Simulation summary

PdNi (C2/m, #12); EAM (force field); incompressibility 155 GPa